Simulation summary

At the r2SCAN level, Ba₃O₆Pd₂Sr [No. 5] shows a mean distance from the Pd site to its 4 nearest neighbours of 2.053 Å.